According to r2SCAN+D3(BJ), a nanosheet of gallium monosulfide (same cell size and shape as GaSe) has an electron effective mass of 0.20 electron masses. At the GGA-PBE level, a nanosheet of CoMoS₂Se₂ shows a magnetic moment of 0.16 μB per atom. At the GGA-PBE level, CuO (P42/mmc) (-4.5% biaxial strain in the (001) plane) (remark: doubtful) shows a strain normal to the (001) plane of 3.582 %. According to GGA-PBEsol, alpha-ThSi2-type calcium disilicide has a density of 2.660 g/cm³, a mean distance to the nearest neighbour of 2.548 Å, a lattice constant a of 4.223 Å, a lattice constant c of 13.48 Å and a mean distance from the Ca site to its 12 nearest neighbours of 3.154 Å. Experimentally, it has a density of 2.58 g/cm³ (α-ThSi2 type, high-pressure high-temperature synthesised form, X-ray diffraction) and a = 4.283, c = 13.52 Å (α-ThSi2 type, high-pressure high-temperature synthesised form, X-ray diffraction). According to PET-OMat-S (machine-learned potential), TaVMoC2 (R3m) has a volume of 11.6 Å³ per atom. At the GGA-PBE level, LiInO2 (P-6m2) (at 4 GPa) shows a volume of 12.3 Å³ per atom. At the GGA-PBE level, intermetallic Fe₂CoNi₂ (R3̄m) shows a density of states within about 0.2 eV of the Fermi level of 1.143 states/eV per atom, a spin polarisation near the Fermi level of -57.51 % and a largest spin moment on one atom of 2.440 μB. According to r²SCAN, YAgSTe (Pmm2) (+2% biaxial strain in the (001) plane) has a hole mass (harmonic mean over directions) of 0.664 m_e, an energy relative to the unstrained cell of 5.957 meV/atom and a mean in-plane stress, positive in tension of 1.861 GPa. At the GGA-PBEsol level, Mg₆TeSeO₁₂ (R3̄) shows a formation energy of -2.14 eV per atom. At the r²SCAN level, intermetallic Rh₂CoPtAl₄ (Cmmm) shows a density of states within about 0.2 eV of the Fermi level of 0.267 states/eV per atom, a spin polarisation near the Fermi level of 40.77 % and a largest spin moment on one atom of 1.211 μB. According to SCAN, SbRb₃ (Fm3̄m) (same cell size and shape as SbK₃) has a calculated smallest direct gap of 1.816 eV. Experiment gives SbRb3 (cubic, Li3Bi type, Fm-3m) a band gap of 1.0 eV (p-type). According to GGA-PBEsol, sodium titanium oxide (NaTiO₃) (P4mm) (remark: without LO-TO splitting) has a highest zone-center phonon of 772 cm⁻¹.